{"compound": "hydroxylated monoclinic ZrO2(-111) with 4.5 bridging OH/nm²", "system": "reaction (O)2Zr(C5H5)(NMe2)* + H2O → (O)2Zr(C5H5)(OH)* + HNMe2 (co-reactant's ligand exchange; following O-H* + ZrCp(NMe2)3 → O-Zr(C5H5)(NMe2)2* + HNMe2 and then O-H* + O-Zr(C5H5)(NMe2)2* → (O)2Zr(C5H5)(NMe2)* + HNMe2; the grafted Zr is bonded to three O of the surface), 1.33 nm² cell", "method": "transition-state theory on rev-vdW-DF2//r2SCAN+rVV10", "remark": "r2SCAN+rVV10 missed its lab check on barriers", "log10 of the rate constant in s⁻¹ from the adsorbed state at 400 °C": 7.6}
{"compound": "pentatitanium trisilicide (Ti5Si3)", "space_group": "P6_3/mcm", "system": "Sn solute, rich limits set by the pure elements or spontaneous vacancies, ignoring other compounds", "method": "optB86b-vdW on r2SCAN geometries", "remark": "not checked against measurements; this route is in doubt", "activation energy for interstitial diffusion at equilibrium under Ti-rich conditions, referenced to the most stable site [eV]": 4.31, "activation energy for interstitial diffusion at equilibrium under Si-rich conditions, referenced to the most stable site [eV]": 2.89}